Compound & Space group & System & Functional & Result \\
\hline
beta-Ga$_2$O$_3$ & C2/m, No. 12 & hydrogen–oxygen complex (H$_\text{i}$–O$_\text{i}$), C1-symmetric defect at the 3-fold O site, q = +1 & PBEsol at r2SCAN's lattice & bond length H-O (the shortest at the defect, 80-site cell, one k-point) 1.047 Å; distance H···O (to the nearest acceptor that the defect's H faces, 80-site cell, one k-point) 1.434 Å; bond length O-O (at the defect, 80-site cell, one k-point) 1.425 Å \\
HfZrO$_4$ & Pc, No. 7 & aluminum–hydrogen complex (Al$_\text{Hf}$–H$_\text{i}$), polar orthorhombic polymorph, Hf/Zr ordered in alternate (001) layers, net charge 0, local symmetry C1 & HSE06 at r2SCAN's lattice & bond length H-O (at the defect) 0.973 Å; distance H···O (to the nearest acceptor that the defect's H faces) 1.876 Å; mean distance from Al to 3 O neighbours (for the defect's Al) 1.917 Å \\